- monoclinic AgCrO<sub>3</sub>F (space group C2/m): r²SCAN elastic constant C<sub>46</sub> 3.8 GPa
- cubic LiPd<sub>7</sub> (space group Fm-3m): r²SCAN elastic constant C<sub>11</sub> 206 GPa, elastic constant C<sub>12</sub> 138 GPa, elastic constant C<sub>44</sub> 84.0 GPa
- monoclinic La<sub>2</sub>Rh<sub>2</sub>Zn<sub>3</sub> (space group C2/m): r²SCAN elastic constant C<sub>46</sub> -7.8 GPa
- UNi4Al (space group F-43m): r²SCAN elastic constant C<sub>11</sub> 249 GPa, elastic constant C<sub>12</sub> 137 GPa, elastic constant C<sub>44</sub> 82.0 GPa
- monoclinic Ba<sub>5</sub>YSe<sub>6</sub> (space group C2/m): r²SCAN+rVV10 elastic constant C<sub>44</sub> 37.2 GPa, elastic constant C<sub>55</sub> 37.3 GPa, elastic constant C<sub>66</sub> 27.7 GPa, elastic constant C<sub>15</sub> -13.3 GPa, elastic constant C<sub>25</sub> 14.3 GPa, elastic constant C<sub>35</sub> 0.2 GPa
- Ba2PdP2 (space group C2/m): r²SCAN+rVV10 elastic constant C<sub>44</sub> 29.9 GPa, elastic constant C<sub>55</sub> 39.4 GPa, elastic constant C<sub>66</sub> 23.8 GPa, elastic constant C<sub>15</sub> -2.9 GPa, elastic constant C<sub>25</sub> 5.0 GPa, elastic constant C<sub>35</sub> -2.5 GPa
- monoclinic LiPaCl<sub>6</sub> (space group C2/m): r²SCAN+rVV10 elastic constant C<sub>46</sub> -1.4 GPa
- hexagonal Zr<sub>5</sub>Rh<sub>3</sub> (space group P6<sub>3</sub>/mcm): r²SCAN elastic constant C<sub>11</sub> 205 GPa, elastic constant C<sub>12</sub> 147 GPa, elastic constant C<sub>13</sub> 113 GPa, elastic constant C<sub>33</sub> 198 GPa, elastic constant C<sub>44</sub> 32.3 GPa
- hexagonal Y<sub>3</sub>Mg<sub>3</sub>RhIr<sub>2</sub> (space group P-62m): r²SCAN elastic constant C<sub>11</sub> 140 GPa, elastic constant C<sub>12</sub> 65.0 GPa, elastic constant C<sub>13</sub> 80.3 GPa, elastic constant C<sub>33</sub> 130 GPa, elastic constant C<sub>44</sub> 50.6 GPa
- orthorhombic Ba<sub>3</sub>GeI<sub>2</sub> (space group Fddd): r²SCAN+rVV10 elastic constant C<sub>11</sub> 37.5 GPa, elastic constant C<sub>12</sub> 8.0 GPa, elastic constant C<sub>13</sub> 21.5 GPa, elastic constant C<sub>22</sub> 50.3 GPa, elastic constant C<sub>23</sub> 7.3 GPa, elastic constant C<sub>33</sub> 39.8 GPa
- Ba3Co2RuO9 (space group Cm): r²SCAN+U elastic constant C<sub>46</sub> 3.3 GPa
- hexagonal YCuAl (space group P-62m): r²SCAN elastic constant C<sub>11</sub> 139 GPa, elastic constant C<sub>12</sub> 54.4 GPa, elastic constant C<sub>13</sub> 69.0 GPa, elastic constant C<sub>33</sub> 128 GPa, elastic constant C<sub>44</sub> 66.6 GPa